Simulation summary

Compound & Symmetry & System & Theory & Remark & Result \\
\hline
V8Au & I4/mmm & -2% (001) biaxial strain & r²SCAN+SOC & - & density of states within about 0.2 eV of the Fermi energy 0.931 states/eV per atom \\
Sc2P & P4/nmm & in the Sc2As lattice & GGA-PBEsol & - & density of states within about 0.2 eV of the Fermi energy 0.802 states/eV per atom; polarization-averaged intraband plasma energy 3.022 eV; ħω_p,ab 3.583 eV; bare c-axis plasma frequency ωp,c 1.312 eV; bulk resistivity × MFP, directional mean 16.40 10⁻¹⁶ Ω m²; basal-plane resistivity scaling figure of merit (ρ0λ) 11.71 10⁻¹⁶ Ω m² \\
Sn2Si2CGe3 & Pmm2 & - & vdW-DF3-opt2 & - & density of states within about 0.2 eV of the Fermi energy 0.148 states/eV per atom \\
TaZrB4 & P6/mmm & - & DFT-LDA & - & density of states within about 0.2 eV of the Fermi energy 0.212 states/eV per atom \\
W2PtPd3 & Pmm2 & - & HSE12s & - & density of states within about 0.2 eV of the Fermi energy 0.414 states/eV per atom \\
CrIrS & Cmcm & - & HSE06+D3(BJ) & - & density of states within about 0.2 eV of the Fermi energy 0.340 states/eV per atom \\
La2ScSi2 & Immm & - & r²SCAN+SOC & - & density of states within about 0.2 eV of the Fermi energy 0.918 states/eV per atom \\
CaLa2SnO & P4/mmm & - & HSEsol+SOC & - & density of states within about 0.2 eV of the Fermi energy 0.678 states/eV per atom \\
CoSi & Pnma & -1.2% biaxial strain in the (001) plane & DFT-LDA & - & density of states within about 0.2 eV of the Fermi energy 0.525 states/eV per atom \\
ZrAuCl6 & P-1 & -2% (010) biaxial strain & rVV10 & - & density of states within about 0.2 eV of the Fermi energy 0.588 states/eV per atom; strain energy 4.563 meV atom⁻¹; average of the two in-plane principal stresses (tension taken as positive) -1.478 GPa \\
Ag2HfZn3 & P4/mmm & - & r²SCAN & - & density of states within about 0.2 eV of the Fermi energy 0.384 states/eV per atom; polarization-averaged intraband plasma energy 5.629 eV; ħω_p,ab 6.215 eV; bare c-axis plasma frequency ωp,c 4.217 eV; bulk resistivity × MFP, directional mean 12.10 10⁻¹⁶ Ω m²; basal-plane resistivity scaling figure of merit (ρ0λ) 9.646 10⁻¹⁶ Ω m² \\
CaLa2Te3 & P-3m1 & [0001]–[1-100] shear strain: +1.8% & r²SCAN+SOC & - & density of states within about 0.2 eV of the Fermi energy 0.451 states/eV per atom; strain energy 1.406 meV atom⁻¹; shear stress σs 0.744 GPa \\
Ti6Ga2C & P4/mmm & - & r²SCAN & - & density of states within about 0.2 eV of the Fermi energy 0.944 states/eV per atom \\
ordered Mn3In0.5Ga0.5C & Fm-3m & +2% uniaxial deformation along [001], cell otherwise fixed & r²SCAN & - & density of states within about 0.2 eV of the Fermi energy 0.444 states/eV per atom; spin polarisation of the electronic states near the Fermi level -39.37 %; maximum atom-resolved spin moment 3.295 μB; strain energy 3.967 meV atom⁻¹; uniaxial normal stress (compression negative) 4.835 GPa \\
GePbSi2C3Sn & Cm & - & r²SCAN & - & density of states within about 0.2 eV of the Fermi energy 0.062 states/eV per atom \\
MnP-type VS & - & [001]–[100] shear strain: +0.75% & DFT-LDA & - & density of states within about 0.2 eV of the Fermi energy 0.887 states/eV per atom; strain energy 0.374 meV atom⁻¹; shear stress σs 1.244 GPa \\
ordered W0.5Mo0.5SiC2 & P3m1 & - & r²SCAN & - & density of states within about 0.2 eV of the Fermi energy 0.372 states/eV per atom \\
ScZrV2Bi2 & I4mm & on the lattice of ScZrV2Sb2 & r²SCAN+SOC & - & density of states within about 0.2 eV of the Fermi energy 0.547 states/eV per atom \\
Ni5Sb & Cmmm & - & optB88-vdW & - & density of states within about 0.2 eV of the Fermi energy 1.396 states/eV per atom \\
Mn3FeAl4 & P4/mmm & -1.5% (110) biaxial strain & r²SCAN & doubtful: it relaxed to a cell whose proportions differ from the given one's by over 8% & density of states within about 0.2 eV of the Fermi energy 0.455 states/eV per atom; spin polarisation of the electronic states near the Fermi level -40.88 %; maximum atom-resolved spin moment 2.686 μB; strain energy 19.02 meV atom⁻¹; average of the two in-plane principal stresses (tension taken as positive) -5.298 GPa \\
Zn3CoN & P4/mmm & -1% uniaxial strain along [001] & GGA-PBEsol & - & density of states within about 0.2 eV of the Fermi energy 0.378 states/eV per atom; spin polarisation of the electronic states near the Fermi level 3.50 %; maximum atom-resolved spin moment 0.499 μB; strain energy 1.030 meV atom⁻¹; uniaxial normal stress (compression negative) -2.651 GPa \\
Ir3In2Al & P4/mmm & (001) plane strained biaxially by +3.6%, remaining dimensions unchanged & DFT-LDA & - & density of states within about 0.2 eV of the Fermi energy 0.355 states/eV per atom \\
YCu2Ga3 & P6/mmm & - & AM05 & - & density of states within about 0.2 eV of the Fermi energy 0.272 states/eV per atom \\
Nb3VSi2C2 & P3m1 & - & GGA-PBEsol & - & density of states within about 0.2 eV of the Fermi energy 0.419 states/eV per atom; arithmetic mean of the Voigt and Reuss shear moduli 113.0 GPa; polycrystalline Young's modulus (Hill) 289.2 GPa; elastic stiffness constant C11 316.8 GPa; elastic stiffness constant C12 142.1 GPa; elastic stiffness constant C13 183.9 GPa \\